First-principles data

Formula & Symmetry & Case & Theory & Remark & Formation energy [eV/atom] & experiment \\
\hline
Sc2Ge3Te6 & R3m & - & DFT-PBEsol & doubtful: it includes the strain energy of another functional's geometry & -0.6 & - \\
Al1 Hf1 N1 & No. 31 & - & PET-OMAD-S (machine-learned potential) & - & -0.8 & - \\
Hf1 N5 Zr4 & No. 166 & - & PET-OMat-S (machine-learned potential) & - & -1.8 & - \\
Ge1 O4 Ti1 & No. 166 & - & SCAN & doubtful: it includes the strain energy of another functional's geometry & -2.4 & - \\
Be1 Mn1 S1 Se1 & No. 25 & - & DFT (LDA) & not the ground state & -0.5 & - \\
N3 Nb1 Ti2 & No. 47 & - & PET-MAD-S 1.6 (machine-learned potential) & - & -1.7 & - \\
CoNi3Si4 & Pm & - & r2SCAN+rVV10 & - & -0.5 & - \\
epsilon-FeSi & P213 & - & TPSS & doubtful: it includes the strain energy of another functional's geometry & -0.6 & formation enthalpy -78.9 kJ/mol (298 K) \\
C2 Ta1 V1 & No. 156 & - & PET-OMat-S (machine-learned potential) & - & 0.0 & - \\
Ag2 Na1 P1 S4 & No. 121 & - & DFT-PBEsol & - & -0.4 & - \\
V2S5 & Cmmm & started as Cmmm & DFT-PBEsol & doubtful: it includes the strain energy of another functional's geometry & -0.5 & - \\
Hf1 N4 Ti3 & No. 187 & - & SCAN & doubtful: it includes the strain energy of another functional's geometry & -1.9 & - \\
B1 In1 N1 P1 & No. 25 & - & vdW-DF-C09 & doubtful: it includes the strain energy of another functional's geometry & 0.5 & - \\
Co1 Ni1 W2 & No. 47 & - & PET-OMat-S (machine-learned potential) & - & 0.1 & - \\
Cd5 S7 Se1 Zn3 & No. 160 & - & PBE+D3 & - & -0.8 & - \\
Co1 Ga12 Lu4 & No. 229 & - & DFT-PBE & - & -0.5 & - \\